First-principles data

Q: What does harmonic transition-state theory on optB88-vdW//rev-vdW-DF2 give for SiH2Cl2(a) → SiH2Cl(a) + Cl(a) on Si-terminated t-WSi2(112) predosed to a coverage of 12.9 O atoms/nm² (surface cell area 1.24 nm²) (remark: the same calculation in rev-vdW-DF2 missed its lab check on clean surfaces' barriers; the surface itself rearranges; the barrier may be too high, as the path starts above the reactants' lowest state; the layer rearranges into a higher form than its reference, and a lower one may exist; may include a further rebuilding of the surface)?
A: The log10(k1/s⁻¹), forward step, T = 200 °C is -16.8, the log10(k1/s⁻¹), forward step, T = 300 °C is -11.8, the log10(k1/s⁻¹), forward step, T = 400 °C is -8.3 and the log10 kb (s⁻¹ per site, unit coverages) at 300 °C is -14.5.

Q: What does HSE06 on r²SCAN+rVV10 geometries give for centrosymmetric orthorhombic (Pbcn) Hf0.5Zr0.5O2 with Ge dopants on 3.12% and Ti dopants on 3.12% of the metal sites (no applied stress, one SQS realization with cell contents Hf15Zr15GeTiO64) (remark: not checked against measurements)?
A: The shift of the highest occupied level from its position in the polar Pca2_1 phase, using anion alignment is -0.35 eV and the E_CBM − E_CBM(polar Pca21 phase), aligned at the anions is 0.24 eV.

Q: What does hybrid DFT (HSE06) give for Ag on Sn's site in rutile SnO2 (P42/mnm) (charge 0, spin 1/2, about C2h symmetry)?
A: The total net spin on silver atoms is 0.34 electrons, the total net spin on oxygen atoms is 0.66 electrons and the total net spin on tin atoms is 0.00 electrons.

Task: estimate the harmonic transition-state theory on r²SCAN+rVV10//rev-vdW-DF2 result for the reaction Pt(CH3)2(CO)2* → Pt(CH3)2(CO)* + CO* on Si-terminated PtSi(011) (axes b < a < c) precovered with 17.7 Pt per nm² (surface cell area 1.58 nm²) (remark: the same calculation in rev-vdW-DF2 missed its lab check on clean surfaces' barriers; may be too fast, as any rise to the separated fragments isn't counted).
Answer: log10 of the reactive sticking coefficient at 300 °C 0.0

Q: What does hybrid DFT (HSE06) give for a substitutional Ru impurity at the Si site in 4H-carborundum (4H polytype, charge -1, spin 1/2, on the hexagonal site of Si, about Cs symmetry, nucleus: Si with 4 C at 1.85 to 1.90 Å, 3.09 Å from the atom with the most spin, mean of 2 alike)?
A: The Voronoi atomic spin population ρ is 0.037 electrons, the l = 0 projected spin population in the atom's PAW sphere is 0.002 electrons, the net p-electron spin within the atom's projector augmented-wave sphere is 0.002 electrons and the d-projected spin magnetization within the atom's PAW sphere is 0.009 electrons.

Task: estimate the r²SCAN+rVV10//rev-vdW-DF2 result for an adlayer of iPr-amd on Al-terminated Ni2Al3(10-11) (1.93 nm² cell, iPr-amd: N,N'-diisopropylacetamidinate) (remark: not checked against measurements).
Answer: mean energy of formation per adspecies at a surface density of 0.5 nm⁻², relative to CH4(g), NH3(g) and H2(g) 5.02 eV, mean energy of formation per adspecies at a surface density of 1.0 nm⁻², relative to CH4(g), NH3(g) and H2(g) 5.05 eV, mean energy of formation per adspecies at a surface density of 1.6 nm⁻², relative to CH4(g), NH3(g) and H2(g) 5.20 eV and mean energy of formation per adspecies at a surface density of 2.1 nm⁻², relative to CH4(g), NH3(g) and H2(g) 5.32 eV

Q: What does r²SCAN+rVV10 give for (111)-oriented polar orthorhombic Hf0.5Zr0.5O2 (space group Pca2_1) between short-circuited (0001)-oriented ruthenium electrodes (6 cation planes thick, ordered alloy, hcp Ru strained to fit the film, single domain, polarization counted from cubic fluorite, with Ga in place of all the outermost cations and 1/2 O removed for each outermost cation at its top interface, polarized away from the top interface, at the interface that the polarization points away from) (remark: not checked against measurements; the film reconstructed here)?
A: The N_contacts/A for O(film)–Ru(electrode) is 15.5 per nm², the minimum distance between O in the film and Ru in the electrode is 1.97 angstrom, the ⟨d⟩ of O(film)–Ru(electrode) contacts is 2.06 angstrom, the N_contacts/A for Ga(film)–Ru(electrode) is 11.0 per nm², the minimum distance between Ga in the film and Ru in the electrode is 2.53 angstrom and the ⟨d⟩ of Ga(film)–Ru(electrode) contacts is 2.94 angstrom.

Task: estimate the PBEsol on r²SCAN+rVV10 geometries result for a polar Pca2_1 Hf0.5Zr0.5O2(001) slab between the B faces of two TiB2(0001) electrodes shorted together (thickness = 8 cation planes, ordered alloy configuration, misfit strain applied to the AlB2-type TiB2 electrodes, abrupt interfaces and a single domain assumed, polarization w.r.t. nonpolar cubic fluorite) (remark: the same calculation in r2SCAN+rVV10 missed its lab check; includes any change in the interface's bonding).
Answer: change in electron Schottky barrier height on polarization reversal (P away from minus toward the electrode) -0.96 eV

Task: estimate the r²SCAN+rVV10//rev-vdW-DF2 result for the reaction NbI5* → NbI4* + I* on Si-terminated NbSi2(10-12) precovered with 6.5 CH3 per nm² (1.53 nm² cell) (remark: the same calculation in rev-vdW-DF2 missed its lab check on clean surfaces' barriers; the barrier may be far too high, as the path may not begin at the reactant's lowest pose; the surface itself rearranges; the layer rearranges into a higher form than its reference, and a lower one may exist; may include a further rebuilding of the surface; it binds differently on the clean surface).
Answer: change in transition-state energy from the clean surface, with both energies relative to the gas 4.53 eV

Task: estimate the TASK on r²SCAN geometries result for rutile GeO2 (P42/mnm) with Ce on 6.25% of the Ge sites (2.2×10²¹ cm⁻³) (periodic array of neutral dopants, at the undoped r2SCAN lattice, site symmetry mmm, no spin-orbit coupling) (remark: not checked against measurements; another form is close in energy, and other methods may prefer it).
Answer: free-carrier-to-dopant ratio n_free/N_dop (carriers in host bands) 0.00

Q: What does DFT (r2SCAN) give for a Zn atom (bonded to 4 O; 3.77 Å from the defect) at an O vacancy (charge +2; the missing O was bonded to 4 Zn; nearest metals Zn at 1.9 Å, Zn at 2.0 Å, Zn at 2.1 Å, Zn at 2.9 Å and Zn at 3.3 Å) in a-InZnO (In:Zn = 1:5) (remark: such values missed their lab check; a learned potential made the glass)?
A: The ⁶⁷Zn NMR quadrupolar coupling parameter C_Q is 25.0 MHz and the η (EFG) is 0.73.

Task: estimate the hybrid DFT (HSE06) result for an O vacancy with one H 2.4 Å away (charge 0; as H on metal; the missing O was bonded to 2 In, 1 Ga and 1 Zn; the metals nearest to the vacant site are In at 2.0 Å, In at 2.0 Å, In at 2.6 Å, In at 3.3 Å and Ga at 3.5 Å) in amorphous 5:1:3 indium-gallium-zinc oxide (remark: not checked against measurements; a learned potential made the glass; the structure isn't a minimum in HSE06; it may ionize in a larger cell).
Answer: energy with respect to the mean of the two adjacent charge states (positive means this state is never stable) 1.52 eV

Q: What does r²SCAN-D4//rev-vdW-DF2 give for solid Au2(C10H17N2)2 (C10H17N2 has SMILES CC1(C)CC2CC(C)(C)[N-]C2=N1) (molecular solid, SG Pbca, 4 f.u./cell) (remark: the same calculation in rev-vdW-DF2 missed its lab check on differences between like compounds; melting and decomposition are ignored; this method overstates metal-organics' vapor pressures, on average over tenfold)?
A: The decimal logarithm of the saturated vapour pressure in Pa at 25 °C is -8.9, the decimal logarithm of the saturated vapour pressure in Pa at 250 °C is 2.1, the decimal logarithm of the saturated vapour pressure in Pa at 300 °C is 3.4, the decimal logarithm of the saturated vapour pressure in Pa at 350 °C is 4.4 and the T_sub at a vapor pressure of 1 Torr is 524 K.

Task: estimate the hybrid DFT (HSE06) result for a Zr atom (bonded to 5 O at 2.01 to 2.19 Å and 1 Al at 3.15 Å; 2.1 Å from the defect's centre; 1.0 Å into the amorphous ZrO2 from the interface) at an O vacancy (charge 0; 0.1 Å into the amorphous Al2O3 from the interface) in a stack of a-ZrO2 on a-Al2O3 (remark: one small model of the interface).
Answer: ground-state IAO charge of Zr 1.48 e

Q: What does B3LYP-D4/C-PCM give for the second intermediate in the aqueous cleavage of the Si-O bond of SiF3-OSiH3 (a cluster model of SiO2) by H3PO4 (1 further explicit water, etchant at 1 mol/L, associative path; at this point: adduct)?
A: The r(Si–O_leaving) is 1.739 angstrom.

Q: What does harmonic transition-state theory on RPBE//rev-vdW-DF2 give for the reaction Al(CH3CH(CH2)CH3)(acac)* → Al(acac)* + CH3CH(CH2)CH3* on Al-terminated NiAl(100) (acac: acetylacetonate)?
A: The log10(k1/s⁻¹), forward step, T = 200 °C is -5.6, the log10(k1/s⁻¹), forward step, T = 300 °C is -2.4, the log10(k1/s⁻¹), forward step, T = 400 °C is -0.2 and the log10 kb (s⁻¹ per site, unit coverages) at 300 °C is 1.5.